Computed values

At the PET-MAD-S 1.6+D3(BJ) (machine-learned potential) level, ordered InSe$_{0.5}$S$_{0.5}$ (P-3m1) shows an energy of formation of -0.7 eV/atom. According to DFT (PBE), a two-dimensional crystal of HfSeTe (using the MoSeTe cell parameters) has a work function of 4.3 eV.